Simulation summary

When YO(OH) [P21/m] is calculated with DFT (r2SCAN), the magnetic moment is 0.00 Bohr magnetons per atom.
We ran the study of doping limits (r2SCAN+rVV10, against HSE06's band edges) on PrInTe2 [R-3m] and found that its n-type dopability limit below the conduction-band minimum (CBM) is 0.35 eV and its p-type doping limit relative to the valence band maximum is -0.63 eV.
We ran r2SCAN+rVV10 on Ca2PbO4 [Pbam] and found that its magnetic moment is 0.00 Bohr magnetons per atom.
When the (20-1) surface of Al3AsTe3 [Cm] is calculated with r2SCAN+rVV10 (remark: may be polar), the surface formation energy is 0.60 J/m^2.
When Mg2CdZnSe4 [I-42m] is calculated with r2SCAN+rVV10, the crystal density is 4.40 g/cc, the decomposition energy (negative if stable) is 17 meV atom⁻¹ and the atomization energy per atom is 3.28 eV per atom.
We ran the study of a defect (r2SCAN, against HSE06's band edges) on Cd on Ga's site in In3GaP4 [P-43m] and found that its energy of formation of the defect with the Fermi energy at the gap centre, in the growth limit that favours it is 0.18 eV.
When the (103) surface of CaPtGe2 [Immm] is calculated with DFT (r2SCAN), the surface formation energy is 0.87 J/m^2.
When Nd2(C4H4O4)2(C2O4)·2H2O [P-1] is calculated with r2SCAN+rVV10 (remark: 4f moments left out), the magnetic moment is 0.00 Bohr magnetons per atom.
We ran r2SCANh on Hg4BeSe5 [I-4] and found that its heat of formation is -0.41 eV per atom.
When La3SbTe2 [Immm] is calculated with r2SCAN+rVV10, the crystal density is 6.43 g/cc, the decomposition energy (negative if stable) is -2 meV atom⁻¹, the atomization energy per atom is 5.16 eV per atom and the density of states at the Fermi level is 0.53 per eV per atom.
We ran DFT (r2SCAN) on Zr3Fe4Si4 [Immm] and found that its degree of elongation of the equilibrium particle shape is 1.04, its particle flatness (Wulff model) is 1.12, its fraction of the Wulff shape covered by the predominant {hkl} family is 41 %, its mean specific surface energy of the Wulff polyhedron is 2.024 J/m^2, its formation energy at a particle size of 5 nm is -0.386 eV per atom and its Wulff crystal sphericity is 0.95.
We ran harmonic phonons (r2SCAN+U+rVV10, with PBEsol+U's Born charges) on MnTaOF5·4H2O [P2_1] and found that its lowest ω_opt(Γ) (r2SCAN+U, < 0 if imaginary) is 37 cm^-1, its r2SCAN+U maximum zone-center phonon frequency without the nonanalytic correction is 3722 cm^-1, its lowest vibrational frequency among modes that double the unit cell (r2SCAN with Hubbard U, negative for an unstable mode) is 27 cm^-1, its r2SCAN+U most negative phonon frequency (0 if no imaginary modes) is 0 cm^-1, its phonon ω_max (r2SCAN+U) is 3724 cm^-1 and its ⟨ωph⟩ (r2SCAN+U) is 861 cm^-1.